Computed values

MgGe3Te4 (Cm), temperature: 600, bands: hse06, carriers: holes, doping: 19 / perturbation theory (r2SCAN) / ε_∞ (AMSET input): 29.1
D019 Co3Pt (P63/mmc) / r²SCAN / E_form: -0.12 eV atom⁻¹
delafossite CuAlO2 (R-3m) / r²SCAN / fraction of the positive contribution to thermal expansion canceled by modes with negative Grüneisen parameters at room temperature (r2SCAN): 0.00 % / fully quasi-harmonic mean linear thermal expansivity at room temperature computed with r2SCAN: 6.6 ppm/K; vs experimental value: linear thermal expansion coefficient 11 10⁻⁶/K (delafossite, along a)
(102)-oriented Na4Ag2O surface (P4/nmm) / r²SCAN / specific surface energy: 0.29 J/m^2
AgPd2Al5O8(OH)2 (P2/m) / r²SCAN / crystallographic density D_x: 5.42 g/cm³ / formation energy with respect to competing phases: 32 meV atom⁻¹ / cohesive energy (E_coh): 5.41 eV atom⁻¹ / Fermi-level density of states: 0.09 per eV per atom
HfZr2B6 (R-3m), spin-orbit: if heavy / the Boltzmann equation for a metal (on r2SCAN's electron-phonon coupling, with PBEsol's spin-orbit correction) / r2SCAN electron-phonon resistivity at room temperature, SOC-corrected where applicable: 5.43 μΩ cm / r2SCAN electron-phonon resistivity at room temperature in the lowest-resistivity direction, including any SOC correction: 5.09 μΩ cm / resistivity anisotropy ρ_max/ρ_min (r2SCAN, with any spin-orbit correction): 1.23 / electron λ_mfp (300 K, r2SCAN, any SOC correction applied): 44.8 nm / Drude momentum relaxation time of electrons at room temperature in r2SCAN, with any spin-orbit coupling correction included: 44.2 fs / ρ(300 K) for 8 nm × 8 nm wire (r2SCAN, SOC-corrected where applicable): 28.4 μΩ cm
CaAl4ON4 (R3m) / r²SCAN / magnetic moment: 0.00 μ_B/atom
Au10Ga2Al33N35 (P3m1) / GGA-PBEsol / magnetic moment: 0.00 μ_B/atom
Cs2O (P42/mnm) / r²SCAN / magnetic moment: 0.00 μ_B/atom
RbTcN2 (Fd-3m) / r²SCAN / volume per atom: 19.4 Å³/atom
Bi3Mn4InO14 (R32) / r2SCAN+U / E_form: -1.69 eV atom⁻¹
CdI2-type TiCl2 / HSE06+D3 (remark: the magnetic order is undecided) / magnetic moment: 0.00 μ_B/atom